Ag$_{2}$Au$_{3}$Sr (P6/mmm, no. 191) by SevenNet-0 (machine-learned potential) -> volume per atom 22 Å3/atom
Ag$_{2}$Rh$_{3}$Sb (P$\bar{3}$m1, no. 164), +1.2% biaxial strain in the (0001) plane by PET-OMAD-S (machine-learned potential) -> E(ε) − E(0) 4.623 meV atom⁻¹, average in-plane normal stress (+ tensile, − compressive) 3.950 GPa
Mn$_{3}$Sn (Fm$\bar{3}$m, no. 225) by LDA (remark: not the ground state) -> net magnetization 2.0 Bohr magnetons per atom
ordered HgS0.2Se0.2Te0.6 (R3m) by PET-MAD-S 1.6 (machine-learned potential) (remark: without LO-TO splitting) -> ω$_{max}$(Γ) 240 1/cm
CaMgSe2 (Cmcm) by r2SCAN -> lowest zone-center optical phonon frequency (negative if imaginary) -50.10 1/cm
Cd$_{3}$Se$_{2}$Te$_{3}$Zn$_{2}$ (R3m, no. 160), +1.5% biaxial strain in the (0001) plane, other dimensions held by r2SCAN -> lowest zone-center optical phonon frequency (negative if imaginary) 24.73 1/cm
IrSe$_{4}$Sn (C2/m, no. 12), +1.6% biaxial strain in the (100) plane, other dimensions held by r2SCAN+D3(BJ) -> average distance from each atom to its closest neighbor 2.532 angstrom, shortest Sn–neighbor distance in the first coordination shell 2.728 angstrom, d$_{max}$ from Sn to its first coordination shell 2.741 angstrom
In2Al2N3Sb (Pm), -1.5% biaxial strain in the (100) plane by PBEsol -> lowest zone-center optical phonon frequency (negative if imaginary) 67.02 1/cm
GaIn (Fd$\bar{3}$m, no. 227) by r2SCAN (remark: doubtful) -> ⟨v$_{F}$⟩ 9.978 10⁵ m/s
MgSe$_{2}$Te$_{2}$Zn$_{3}$ (P3m1, no. 156), -3.6% biaxial strain in the (0001) plane by vdW-DF-cx -> lowest zone-center optical phonon frequency (negative if imaginary) 32.08 1/cm
FeNiP (P$\bar{6}$2m, no. 189), +5.4% shear strain between [11-20] and [0001] by r2SCAN -> average distance from each atom to its closest neighbor 2.251 angstrom, shortest Ni–neighbor distance in the first coordination shell 2.192 angstrom, d$_{max}$ from Ni to its first coordination shell 2.326 angstrom
F$_{6}$PbRb$_{2}$Zn (Fm$\bar{3}$m, no. 225) by r2SCAN -> a-axis length 8.864 angstrom, theoretical density 5.318 g/cm^3, average distance from each atom to its closest neighbor 2.288 angstrom, shortest Rb–neighbor distance in the first coordination shell 3.139 angstrom, d$_{max}$ from Rb to its first coordination shell 3.139 angstrom
beryllium oxide (BeO) (I4/m, no. 87), +4.5% biaxial strain in the (001) plane, other dimensions held by r2SCAN -> average distance from each atom to its closest neighbor 1.646 angstrom, shortest O–neighbor distance in the first coordination shell 1.646 angstrom, d$_{max}$ from O to its first coordination shell 1.768 angstrom
Ge$_{3}$SiSn$_{4}$ (P3m1, no. 156) by HSE06 -> volume per atom 28 Å3/atom
CF$_{2}$La$_{2}$ (P$\bar{3}$m1, no. 164) by rVV10 -> Debye temperature from elastic wave velocities 352.9 K
AgCuSe$_{4}$Y$_{2}$ (Cm, no. 8) by MACE-MPA-0 (machine-learned potential) -> compression modulus 40 GPa
Au$_{3}$B$_{2}$Ba (P6/mmm, no. 191) by PBEsol -> lowest zone-center optical phonon frequency (negative if imaginary) 38.22 1/cm
Ca2NiPtGa (Imm2) by r2SCAN+rVV10 -> D(E) averaged from about 0.2 eV below to about 0.2 eV above E$_{F}$ 0.464 states/eV per atom
BeCdGe$_{2}$P$_{4}$ (I$\bar{4}$, no. 82) by PBEsol -> Debye temperature from elastic wave velocities 418.1 K
AlPdTi (P6$_{3}$/mmc, no. 194) by r2SCAN+SOC -> volume per atom 15 Å3/atom
B$_{2}$Cr$_{3}$V (Fmm2, no. 42), -0.8% uniaxial strain along [001] by HSE06 -> lowest zone-center optical phonon frequency (negative if imaginary) -153.7 1/cm
TeO2 (Fdd2) by PBE0 -> theoretical E$_{g}$ 5.1 eV; vs measured: TeO2 (amorphous): optical gap 3.44 eV
HfRh$_{2}$Sc (Fm$\bar{3}$m, no. 225) by mBEEF -> D(E) averaged from about 0.2 eV below to about 0.2 eV above E$_{F}$ 0.746 states/eV per atom, ⟨v$_{F}$⟩ 4.740 10⁵ m/s
barium aluminate (BaAl$_{2}$O$_{4}$) (I4$_{1}$/a, no. 88) by r2SCAN -> lowest zone-center optical phonon frequency (negative if imaginary) -99.77 1/cm, mean clamped-ion dielectric constant 3.539, long-wavelength refractive index n$_{∞}$ averaged over polarisation directions 1.881, optical birefringence (extraordinary minus ordinary) -0.032; vs measured: BaAl2O4 (P63): refractive index 1.683 (at 589 nm)